DFT results

compound	symmetry	system	theory	remark	result
α-cristobalite SiO2(101) surface with 4.9 single silanol groups per nm²	-	band of the Si-O stretch of OH bonded to Si (mixed with the motion of the slab's own bonds; the lower in wavenumber of 2 such; one mode per cell) at the reacting site after the step O-H* + SiPh(OMe)3 → O-SiPh(OMe)2* + MeOH, cell covering 1.6 square nanometres	DFT (PBEsol)	such values missed their lab check in r2SCAN+rVV10; the product may have lower forms	harmonic wavenumber 941 cm⁻¹
zinc-blende InP	-	B-H pair (B_In–H_i), most stable geometry for each charge state	DD-r2SCAN	-	lowest eigenvalue of the elastic dipole tensor in charge state +1, with the Fermi level at the VBM (positive for lattice expansion) -10.6 eV; middle eigenvalue of the elastic dipole tensor, charge state +1, EF at the valence band maximum (positive for lattice expansion) -10.6 eV; most positive principal value of the elastic dipole tensor for charge state +1, Fermi level pinned at the VBM (positive for an expansive defect) 0.2 eV
gas-phase dissociative electron attachment e⁻ + Ga(CH2Ph)Cl2 → Ga(CH2Ph)Cl⁻ + Cl	-	-	B2GP-PLYP-D3(BJ)//ωB97X-D3(BJ)	not checked against measurements	0 K thermochemical threshold energy 2.07 eV
gas-phase reaction MoO2(NMe2)2 → MoO2H(NMe2) + MeN=CH2	-	-	PBE0-D3(BJ)	not checked against measurements	molar enthalpy of reaction, Δ_rH_m, at 298 K 181.4 kJ mol⁻¹; reaction entropy ΔSr (298 K, 1 bar) 175 J/(mol K)
MoP	P-6m2	free-standing 0.8 nm thick (0001) film, 5 atomic layers, both faces Mo-terminated, with 5.5 F atoms/nm² adsorbed in an ordered layer on the top face, 300 K, current along [11-20]	PBEsol + non-self-consistent spin-orbit coupling on rescaled r2SCAN geometries	not checked against measurements	ballistic conductance per width G/W at -0.2 eV relative to the Fermi level 8.09 G₀/nm; ballistic conductance per width G/W at -0.1 eV relative to the Fermi level 7.39 G₀/nm; ballistic conductance per width G/W at +0.1 eV relative to the Fermi level 5.66 G₀/nm; ballistic conductance per width G/W at +0.2 eV relative to the Fermi level 5.30 G₀/nm
M-phase (P21/c) Hf0.5Zr0.5O2 (-101) film with 8 layers of metal ions and vacuum on both sides	-	layer-by-layer Hf/Zr alternation, 1 O per surface exchanged for Cl (2 Cl per O) in a 35 Å² cell	one-shot HSE06 on r2SCAN+rVV10 orbitals and geometries	not checked against measurements; the k-mesh can miss a band edge	electron affinity from the bulk CBM, averaged over both surfaces 4.28 eV
single H atom trapped in an O vacancy in amorphous InGaZnO4, cooled at 3 K/ps	-	sample of 22 electron-trapping sites, Fermi energy at the conduction band edge	HISS	a learned potential made the glass; not checked against measurements	proportion of sites with a stable charge of +1 95 %; proportion of sites with a stable charge of -1 5 %
gas-phase RhH(PF3)4 fragmenting into Rh(PF3)4 and atomic hydrogen	-	-	PBE0-D3(BJ)//ωB97X-D3(BJ)	not checked against measurements	bond strength (BDE, 0 K) 3.09 eV
Al(CH3CH(CH2)CH3)2(acac) adsorbed on Al-terminated RuAl(100)	-	acac: acetylacetonate	rev-vdW-DF2	-	change in zero-point energy upon adsorption -0.05 eV; net Bader charge of the adsorbate -1.90 e; adsorbate-induced work function change, one adsorbate per 1.61 nm² 0.07 eV; highest unscaled harmonic adsorbate frequency ω_max 3049 cm⁻¹
amorphous In-Ga-Zn oxide (In:Ga:Zn = 3:1:2)	-	Zn atom (bonded to 4 O at 1.87 to 2.04 Å), defect-free, quenched sample 5	r2SCAN with semicore states	such values missed their lab check; a learned potential made the glass	⁶⁷Zn quadrupolar coupling constant C_Q 24.6 MHz
lone Sn atom on a substrate-free h-BN monolayer with a four-atom hole left by taking out one B and its three nearest neighbours	-	-	rev-vdW-DF2 on r2SCAN+rVV10 geometries	the same calculation in r2SCAN+rVV10 missed its lab check	−ΔE_ads at the most stable site, relative to the free atom 1.30 eV; saddle-point energy for permeation relative to the free atom 0.44 eV; energy change from an adatom on the pristine sheet to the most stable site -0.78 eV; ETS for penetration vs. adatom on the pristine sheet 0.96 eV
diamond (C)	-	As-O pair (As_C–O_C), charge +1, atom: C with 1 O at 1.42 Å and 3 C at 1.49 to 1.59 Å, 1.4 Å from the defect	HSE06 ΔSCF on r2SCAN geometries	such values missed their lab check	C 1s core-level binding energy shift from the defect-free crystal 2.85 eV
Si dangling bond (backed by two Si and one O) with added OH near the interface of La-doped HfO2/SiO2 on Si(001)	-	depth 0.4 Å in the Si, lower (001) face against SiO2, interface 4	r2SCAN meta-GGA	one site in one model; shallow levels aren't counted; a lower structure may be missing	defect charge stable across the Si bandgap 0.00 e
amorphous In-Ga-Zn-O (In:Ga:Zn = 2:3:1)	-	Ga atom (bonded to 4 O at 1.84 to 1.92 Å), quenched structure 1, no defects	r2SCAN with semicore states	such values missed their lab check; a learned potential made the glass	gallium-71 quadrupolar coupling C_Q -13.6 MHz
reaction 13 Al(CH3CH(CH2)CH3)3(g) + 3 TiCl4(g) → Ti3Al(s) + 12 Al(CH3CH(CH2)CH3)2Cl(g) + 15/2 CH3CH(CH3)CH3(g) + 15/2 CH3C(CH2)CH3(g)	-	-	RPBE//rev-vdW-DF2	this method missed its lab check, putting depositions too far uphill	electronic energy change of the reaction, ΔE -4.25 eV; Gibbs free energy of reaction at 200 °C and 1 bar partial pressure of each gas -13.26 eV; Gibbs free energy of reaction at 300 °C and 1 bar partial pressure of each gas -15.06 eV; Gibbs free energy of reaction at 400 °C and 1 bar partial pressure of each gas -16.83 eV
Cu(111) with adsorbed cyclo-C(O)CH2CHCHCHCHCHCH	-	-	optB88-vdW//rev-vdW-DF2	the same calculation in rev-vdW-DF2 missed its lab check	ΔE_ads (negative for stable adsorption) -1.12 eV; formation energy E_f with respect to gaseous H2O, CH4 and H2 9.24 eV
solution equilibrium F^- + [Y(H2O)8]^3+ <=> [YF(H2O)7]^2+ + H2O with water as the solvent	-	-	ωB97M-V/SMD//B3LYP-D4 with 12 explicit outer waters	this method missed its lab check; the method's mean absolute error on like measurements is 1.8 log units	log₁₀ K_bind (25 °C) 4.5; standard free energy of reaction (ΔG°_r, 25 °C) -25.5 kJ mol⁻¹
CH3NCH2* on Mo(111)	-	-	detailed balance with unit sticking on rev-vdW-DF2	this method missed its lab check on binding energies	base-10 logarithm of the desorption rate constant in s⁻¹ at 200 °C -6.8; base-10 logarithm of the desorption rate constant in s⁻¹ at 300 °C -2.6; base-10 logarithm of the desorption rate constant in s⁻¹ at 400 °C 0.3
bare (0001) β-Si3N4	-	N atom (bonded to 2 C and Si, and to Si of the surface) of intact adsorbed SiMe3(NMe2), coverage = 0.67/nm2	HSE06 ΔSCF on r2SCAN+rVV10 geometries	not checked against measurements; the surface is metastable, as it has a lower form; at best metastable, as a reacted form is lower	N 1s core-level shift relative to N bonded to 2 C and one Si in gas-phase SiMe3(NMe2) 2.06 eV
the reaction SiHF2* → SiHF* + F* on Ru(0001)	-	-	RPBE//rev-vdW-DF2	not checked against measurements; a bond is so stretched that an adsorbate may be little more than its pieces	reaction energy with each species adsorbed separately 0.98 eV
(10-10)-oriented 180° domain wall in BN with the wurtzite structure	-	zigzag-type domain wall, IDB* configuration, strained biaxially by +2% transverse to the polar axis	r2SCAN+rVV10	not checked against measurements; small changes of the gap are unreliable	calculated VBM–CBM gap (of a single domain, on the supercell's k-mesh) 5.99 eV; calculated VBM–CBM gap (with the walls, on the supercell's k-mesh) 5.90 eV; valence band edge relative to the single-domain value 0.00 eV; conduction band minimum relative to that of a single domain -0.08 eV
HBr-covered MgO(100) (5.7 HBr/nm², initially bare)	-	simulation cell with a 1.41 nm² cross-section parallel to the surface	r2SCAN+rVV10	a rebuilt layer, which a real surface needn't reach; from a provisional projection	back-bond strength as mean ICOHP before modification, Mg–O bonds that stay intact at surface Mg bonding to 1 added Br -1.37 eV; ⟨ICOHP⟩ of intact Mg–O backbonds, after modification, surface Mg with 1 added Br -1.28 eV
amorphous In-Ga-Zn-O (In:Ga:Zn = 1:2:1)	-	H atom (of a hydroxyl; nearest O at 0.966 and 2.46 Å; its O has Ga at 1.88 Å (which has 4 O), Ga at 2.04 Å (5 O)) at interstitial H (charge -1; as a hydroxyl; nearest metals Ga at 2.5 Å, Ga at 2.6 Å, Ga at 2.9 Å, Ga at 3.0 Å and Zn at 3.2 Å)	r2SCAN meta-GGA	such values missed their lab check, which had only other elements; a learned potential made the glass; metals trap two of the electrons, and in HSE06 such forms are almost never as stable as charge +1	electric quadrupole coupling constant C_Q of the ²H nucleus 0.295 MHz; quadrupolar asymmetry parameter ηQ 0.08
diamond-cubic Ge	No. 227	As-N pair (As_Ge–N_Ge), at the measured lattice, charge 0, atom: N with 3 Ge at 1.94 to 1.95 Å, part of the defect	r2SCAN meta-GGA	-	ground-state q_Bader(N) -1.38 e